Crystal & Space group & Theory & Remark & Formation energy referenced to the Pmmm phases of Ti2SiGe and Hf2SiGe [meV per atom] \\
\hline
Hf3TiSi2Ge2 & Fmmm & LDA & doubtful: it includes the strain energy of another functional's geometry & 18.68 \\